crystal & symmetry & method & result & experimental value \\
\hline
La$_{2}$CuRhO$_{6}$ & R$\bar{3}$, #148 & r2SCAN+rVV10 & density 7.49 g cm⁻³; energy above the convex hull of competing phases 11 meV per atom; E$_{coh}$ per atom 5.93 eV per atom & - \\
Ta$_{3}$Rh$_{4}$Al & P4/mmm, #123 & DFT-PBE & density 13.20 g cm⁻³; energy above the convex hull of competing phases -16 meV per atom; E$_{coh}$ per atom 6.99 eV per atom; N(E$_{F}$) 0.37 per eV per atom & - \\
KSrTiRuO$_{6}$ & F$\bar{4}$3m, #216 & DFT-r2SCAN & density 5.20 g cm⁻³; E$_{coh}$ per atom 5.50 eV per atom & - \\
SrPbLuTaO$_{6}$ & R3, #146 & DFT-r2SCAN & density 8.82 g cm⁻³; energy above the convex hull of competing phases 13 meV per atom; E$_{coh}$ per atom 6.43 eV per atom & - \\
Pb$_{2}$F$_{7}$ & I4/m, #87 & r2SCAN+rVV10 & density 6.61 g cm⁻³; E$_{coh}$ per atom 3.52 eV per atom & - \\
AsCl$_{5}$ & P1, #1 & r2SCAN+D3 & density 2.21 g cm⁻³ & - \\
Li$_{2}$MoF$_{5}$ & C2/m, #12 & r2SCAN+U & density 3.59 g cm⁻³; energy above the convex hull of competing phases 82 meV per atom & - \\
Li2CaSn & P63/mmc & DFT-PBE & density 2.77 g cm⁻³; energy above the convex hull of competing phases 139 meV per atom; E$_{coh}$ per atom 2.45 eV per atom; N(E$_{F}$) 0.03 per eV per atom & - \\
KFeS2 & C2/c & DFT-PBE & density 2.36 g cm⁻³; E$_{coh}$ per atom 3.60 eV per atom & density = 2.66 g/cm³ (X-ray density, X-ray diffraction) \\
CsHg(PO$_{4}$)Xe & C2, #5 & r2SCAN+rVV10 & density 4.99 g cm⁻³; E$_{coh}$ per atom 3.67 eV per atom & - \\
KAuTe$_{2}$ & P4/mbm, #127 & DFT-r2SCAN & density 5.98 g cm⁻³; energy above the convex hull of competing phases -26 meV per atom; E$_{coh}$ per atom 2.82 eV per atom & - \\
Na$_{2}$CoF$_{6}$ & P4$_{2}$/mnm, #136 & PBE+U & density 2.95 g cm⁻³ & - \\
CsNaAg4Te3 & P4/mmm & DFT-PBE & density 6.17 g cm⁻³; energy above the convex hull of competing phases 31 meV per atom; E$_{coh}$ per atom 2.55 eV per atom & - \\
Th$_{5}$Sn$_{3}$ & P6$_{3}$/mcm, #193 & DFT-r2SCAN & density 10.06 g cm⁻³; energy above the convex hull of competing phases 10 meV per atom; E$_{coh}$ per atom 5.49 eV per atom; N(E$_{F}$) 0.55 per eV per atom & - \\
TlGaTe$_{2}$ & Pnma, #62 & DFT-r2SCAN & density 6.51 g cm⁻³; E$_{coh}$ per atom 2.77 eV per atom & - \\
La$_{3}$U$_{2}$Pt$_{2}$In$_{4}$ & Pbam, #55 & DFT-r2SCAN & density 9.81 g cm⁻³; energy above the convex hull of competing phases 60 meV per atom; E$_{coh}$ per atom 4.70 eV per atom; N(E$_{F}$) 0.72 per eV per atom & - \\
Tl$_{3}$InCl$_{6}$ & P2$_{1}$/c, #14 & r2SCAN+rVV10 & density 5.33 g cm⁻³; energy above the convex hull of competing phases 27 meV per atom; E$_{coh}$ per atom 3.09 eV per atom & - \\
BiCuOTe & P4/nmm, #129 & r2SCAN+rVV10 & density 8.99 g cm⁻³; energy above the convex hull of competing phases 23 meV per atom; E$_{coh}$ per atom 3.65 eV per atom & - \\
Heusler Rh$_{2}$MnGe & - & DFT-r2SCAN & density 10.07 g cm⁻³; energy above the convex hull of competing phases -15 meV per atom; E$_{coh}$ per atom 5.08 eV per atom; N(E$_{F}$) 0.28 per eV per atom & - \\
Sc$_{3}$BC$_{4}$ & Immm, #71 & DFT-r2SCAN & density 3.87 g cm⁻³; energy above the convex hull of competing phases 322 meV per atom; E$_{coh}$ per atom 6.37 eV per atom; N(E$_{F}$) 0.18 per eV per atom & - \\
TlCdO$_{2}$Cl & R$\bar{3}$m, #166 & r2SCAN+rVV10 & density 7.04 g cm⁻³; energy above the convex hull of competing phases 73 meV per atom; E$_{coh}$ per atom 3.15 eV per atom & - \\
Tl$_{2}$NiCoCl$_{6}$ & P2$_{1}$/m, #11 & r2SCAN+U+rVV10 & density 5.29 g cm⁻³; energy above the convex hull of competing phases 3 meV per atom & - \\
RbMnF$_{4}$ & P$\bar{1}$, #2 & r2SCAN+U+rVV10 & density 4.14 g cm⁻³; energy above the convex hull of competing phases 61 meV per atom & - \\
TiFe$_{2}$Be & Fm$\bar{3}$m, #225 & DFT-r2SCAN & density 6.30 g cm⁻³; E$_{coh}$ per atom 4.45 eV per atom; N(E$_{F}$) 0.79 per eV per atom & - \\